First-principles data

According to DFT (LDA), Cr₂CoGe (space group F4̄3m, No. 216) (remark: doubtful) has a mean atomic volume of 11.2 A^3/atom.